First-principles data

YMoC2 in Pnma, (001) surface by r2SCAN meta-GGA → specific surface energy 1.77 J/m^2